Computed values

SrAuAl4Ge2 [R-3m] by r²SCAN => reflectance dip wavelength 710 nm, dip reflectivity R_dip 35 %
HfRu₂Zn [P4/mmm, No. 123] by r²SCAN => reflectance dip wavelength 580 nm, dip reflectivity R_dip 33 %
Y6SbAs2Se3 [C2/m] by r²SCAN+rVV10 => reflectance dip wavelength 720 nm, dip reflectivity R_dip 8 %
Y4AsS3 [I4/mmm] by r²SCAN => reflectance dip wavelength 500 nm, dip reflectivity R_dip 6 %